Simulation summary

We ran MACE-MPA-0 (machine-learned potential) on Mo substituting for Cr in CrPd9Ag2 in P4/mmm (1 in 4) (remark: not the ground state) and found that its substitution energy is -0.25 eV.

We ran HSE06 hybrid DFT on substitutional Ag on the Au site (Ag_Au) (12-fold site) in MgAu5Bi in P4/mmm, #123 (1-in-20 replacement) and found that its substitution energy is 0.18 eV.

When substitutional Ru on the Ti site (Ru_Ti) (15-fold site) in hexagonal pentatitanium trisilicide (1-in-20 replacement) is calculated with r2SCAN meta-GGA, the substitution energy is 0.68 eV.

When substitutional Ir on the Rh site (Ir_Rh) in RhPt3 in I4/mmm, #139 (1-in-8 replacement) is calculated with HSE06 hybrid DFT, the substitution energy is 0.25 eV.

We ran WC on substitutional La on the Ca site (La_Ca) in Ca2NbNi3As4 in C222, #21 (1-in-6 replacement) (remark: doubtful: it includes the strain energy of another functional's geometry) and found that its substitution energy is -0.51 eV.

We ran r2SCAN meta-GGA on Y substituting for La in LaTiPO in P4/nmm (1 in 8) and found that its substitution energy is 0.08 eV.

When substitutional Bi on the Te site (Bi_Te) in Cu2CdGeSe2Te2 in Fmm2, #42 (1-in-8 replacement) is calculated with vdW-DF3-opt2 (remark: doubtful: it includes the strain energy of another functional's geometry), the substitution energy is 1.04 eV.

We ran r2SCAN+D3(BJ)-ATM+SOC on substitutional Pd on the Cu site (Pd_Cu) in stannite-type Cu2HgSnSe4 (1-in-8 replacement) and found that its substitution energy is 0.74 eV.

We ran r2SCAN meta-GGA on substitutional Ge on the In site (Ge_In) (site 5 of 5) in In5SnSb3Te in P1, #1 (1-in-15 replacement) and found that its substitution energy is 1.43 eV.

We ran HSE06 hybrid DFT on Fe substituting for Ni in NiAg2CuO4 in P2/m (1 in 4) (remark: doubtful) and found that its substitution energy is -1.37 eV.

We ran MS-B86bl on substitutional Si on the As site (Si_As) (site 4 of 4) in Al2PAs in P1, #1 (1-in-8 replacement) (remark: doubtful: it includes the strain energy of another functional's geometry) and found that its substitution energy is 2.20 eV.

When As substituting for Se (site 3 of 3) in Cd4Se3Te in Pm (1 in 12) is calculated with HSE06 hybrid DFT (remark: doubtful: it includes the strain energy of another functional's geometry), the substitution energy is 2.46 eV.

When substitutional In on the Ga site (In_Ga) (site 4 of 4) in Ga4Al2P3Sb3 in P3m1, #156 (1-in-12 replacement) is calculated with mBEEF (remark: doubtful: it includes the strain energy of another functional's geometry), the substitution energy is -0.06 eV.

When substitutional Ge on the As site (Ge_As) (site 1 of 4) in CdIn4As4Se in R3m, #160 (1-in-16 replacement) is calculated with DFT-LDA (remark: doubtful: it includes the strain energy of another functional's geometry), the substitution energy is 1.20 eV.

When substitutional Fe on the Cu site (Fe_Cu) in ZrNiCuAl in F-43m, #216 (1-in-8 replacement) is calculated with DFT (PBEsol), the substitution energy is 0.24 eV.

When substitutional Sc on the Zn site (Sc_Zn) in wurtzite zinc selenide (1-in-24 replacement) is calculated with HSE06 hybrid DFT (remark: doubtful: it includes the strain energy of another functional's geometry), the substitution energy is -0.42 eV.